Q: What does DFT-LDA give for the (10-10) face of yttrium(II) oxide [R-3m, #166] (10.3 Å film) (remark: doubtful: it includes the strain energy of another functional's geometry)?
A: The surface energy is 1.24 J/m².

Task: estimate the hybrid DFT (HSE06) result for the neutral V_Ba defect (next to 2 Au and 10 Zn) in Ba2AuZn3 [Fmmm, #69] (36-atom cell).
Answer: density of states within about 0.4 eV of the Fermi level 0.583 states/eV per atom

Q: What does r2SCAN-L give for Zr substituting for Sc (site 1 of 3) in MgSc3Pt2 [Pmc21] (1 in 12) (remark: doubtful: it includes the strain energy of another functional's geometry)?
A: The substitution energy is 0.39 eV.

Task: estimate the SevenNet-l3i5 (machine-learned potential) result for the (100) face of Mg2Pd2In3 [C2/m, #12] (9.1 Å film).
Answer: surface energy 0.64 J/m²